Calculated properties

[r²SCAN with HSE06 band edges] ordered Sc0.125Al0.875N [Cm, #8], Mn(i), an ordered alloy (remark: a lower state may be missing; less sure for a partly filled d or f shell; an unsure finite-size correction; the host's gap may be too narrow): transition level ε(4+/3+) measured from the VBM = 0.76 eV, transition level ε(4+/3+) measured down from the CBM = 4.59 eV, transition level ε(3+/2+) measured from the VBM = 1.47 eV, transition level ε(3+/2+) measured down from the CBM = 3.87 eV
[r²SCAN+rVV10] clean (110) surface of molybdenum, band of the antisymmetric deformation of CH3 bonded to C (2 modes per cell) at the reacting site after the step Pt(MeCp)Me3 → Pt(MeCp)Me2* + Me*, 1.1 nm² cell (remark: such values missed their lab check in r2SCAN+rVV10; other bonds also changed, which the equation doesn't show; the product may have lower forms): minimum harmonic wavenumber among the band's modes = 1456 cm-1, maximum harmonic wavenumber among the band's modes = 1467 cm-1